DFT results

We ran PBEsol on Ta<sub>5</sub>MoN<sub>6</sub> (P-6) and found that its VRH shear modulus G is 166.3 GPa, its Hill-averaged Young's modulus is 426.3 GPa, its C<sub>11</sub> is 512.1 GPa, its C<sub>12</sub> is 244.0 GPa, its C<sub>13</sub> is 189.5 GPa and its C<sub>33</sub> is 659.5 GPa.
We ran HSE06 on BaSrLa<sub>2</sub>Ag<sub>8</sub> (Immm) and found that its V/N is 27.5 Å³/atom.
We ran r2SCAN on Al<sub>4</sub>NAs<sub>3</sub> (Amm2) (+3% biaxial strain in the (010) plane) and found that its energy relative to the unstrained structure is 17.43 meV atom⁻¹ and its ⟨σ<sub>∥</sub>⟩ (tension positive) is 4.707 GPa.
When Ta2HfW3 (Cmmm) is calculated with HSE06, the near-Fermi-level density of states (DOS, window half-width ≈ 0.2 eV) is 0.778 states/eV per atom.